ωB97X-D3(BJ) predicts that the reactant complex of the gas-phase ligand exchange MoI4 + BCl3 → MoClI3 + BCl2I (triplet) has a Mo-I internuclear distance for the bond broken in going from reactants to products of 2.54 Å, a Mo-I MBO (bond broken on reaction) of 1.24, a B-Cl internuclear distance for the bond broken in going from reactants to products of 1.74 Å, a B-Cl MBO (bond broken on reaction) of 1.31, a Mo–Cl distance (bond formed in the reaction) of 4.06 Å and a MBO(Mo–Cl) for the bond formed during the reaction of 0.00.